When the (001) surface plane of tetragonal Fe₂GeSi [P4/mmm, tetragonal] (non-spin-polarized) is calculated with PBEsol, the surface energy is 1.6 J/m².
When the (010) surface of K8Ag8YBi7Cl40 [P-1] is calculated with r2SCAN, the surface energy is 0.2 J/m².
When the (112̄0) surface plane of rhombohedral MnZnCa₃O₆ [R3̄c, rhombohedral] is calculated with r2SCAN, the surface energy is 1.2 J/m².
We ran r2SCAN on the (210) surface plane of cubic HgCu₄Dy [F4̄3m, cubic] and found that its surface energy is 1.6 J/m².
We ran r2SCAN+rVV10 on the (110) surface plane of monoclinic IrIn₃₁Te₁₆Se₃₂ [Cm, monoclinic] and found that its surface energy is 0.5 J/m².
We ran r2SCAN+rVV10 on the (001) surface plane of tetragonal ZnCuAgSiTe₄ [I4̄, tetragonal] (remark: may be polar) and found that its surface energy is 1.0 J/m².
When the (100) surface plane of monoclinic CrNi₄Li₃O₈ [C2/m, monoclinic] is calculated with r2SCAN, the surface energy is 0.9 J/m².
We ran r2SCAN on the (11-21) surface of ZrCo3B2 [P6/mmm] and found that its surface energy is 2.7 J/m².
When the (101̄2) surface plane of hexagonal PdLi [P6̄m2, hexagonal] is calculated with r2SCAN, the surface energy is 1.2 J/m².
When the (0001) surface plane of rhombohedral ZrSc₂C₂ [R3̄m, rhombohedral] is calculated with r2SCAN, the surface energy is 1.0 J/m².
When the (210) surface plane of cubic MgBa₂SeO₆ [Fm3̄m, cubic] is calculated with r2SCAN, the surface energy is 1.0 J/m².
We ran r2SCAN on the (110) surface plane of cubic Pd₂La₂O₇ [Fd3̄m, cubic] (remark: may be polar) and found that its surface energy is 1.3 J/m².
We ran r2SCAN on the (101̄0) surface plane of rhombohedral Be₁₇Nb₂ [R3̄m, rhombohedral] and found that its surface energy is 2.8 J/m².
We ran r2SCAN on the (101̄0) surface plane of trigonal Ti₈La₈Sb₇AsO₄₈ [P312, trigonal] (remark: may be polar) and found that its surface energy is 1.6 J/m².
We ran r2SCAN on the (121) surface plane of orthorhombic AlZnHf [Imma, orthorhombic] and found that its surface energy is 1.9 J/m².
When the (120) surface plane of triclinic Ni₉O₁₀ [P1̄, triclinic] is calculated with r2SCAN, the surface energy is 1.1 J/m².
When the (010) surface plane of orthorhombic Sc₄O [Cmce, orthorhombic] is calculated with r2SCAN, the surface energy is 1.3 J/m².
We ran r2SCAN on the (201̄) surface plane of monoclinic Bi₁₄O₂₄S [Cm, monoclinic] and found that its surface energy is 0.3 J/m².
When the (102) surface plane of chalcopyrite GaAgTe₂ is calculated with r2SCAN+rVV10, the surface energy is 0.4 J/m².
When the (101̄1) surface plane of hexagonal Zr₅Sb₃N [P6₃/mcm, hexagonal] is calculated with r2SCAN, the surface energy is 1.2 J/m².
We ran r2SCAN+U on the (101̄2) surface plane of hexagonal Mn₃Mg₂O₈ [P6₃mc, hexagonal] (remark: may be polar) and found that its surface energy is 1.4 J/m².
We ran r2SCAN on the (100) surface plane of triclinic W₇Sn₈AuO₃₂ [P1, triclinic] (remark: may be polar) and found that its surface energy is 0.4 J/m².
We ran r2SCAN+rVV10 on the (010) surface plane of orthorhombic Ga₂PbTe₄ [Cccm, orthorhombic] and found that its surface energy is 0.3 J/m².
When the (023) surface plane of orthorhombic Zr₃O₃N₂ [Cmcm, orthorhombic] is calculated with r2SCAN, the surface energy is 1.2 J/m².
When the (100) surface of V2Te2O9 [Fdd2] is calculated with r2SCAN, the surface energy is 0.6 J/m².
We ran r2SCAN on the (001) surface plane of tetragonal NbYSi [P4/nmm, tetragonal] and found that its surface energy is 1.0 J/m².
When the (11-1) surface of Zn16Si16Sb31P [C2] is calculated with r2SCAN, the surface energy is 0.6 J/m².
We ran PBEsol on the (311) surface plane of C15 Ni₂Hf (non-spin-polarized) and found that its surface energy is 2.4 J/m².
When the (111̄) surface plane of monoclinic Ga₁₃Rh₄ [C2/m, monoclinic] is calculated with r2SCAN (remark: perhaps lowered by a distortion), the surface energy is 0.6 J/m².
We ran r2SCAN+rVV10 on the (100) surface of BiInS2 [P21/m] and found that its surface energy is 0.4 J/m².
We ran r2SCAN on the (10-11) surface of NiAs-type AlAs [P63/mmc] and found that its surface energy is 0.5 J/m².
When the (010) surface plane of monoclinic Pt₂LaGe₂ [P2₁/c, monoclinic] is calculated with r2SCAN (remark: perhaps lowered by a distortion), the surface energy is 1.1 J/m².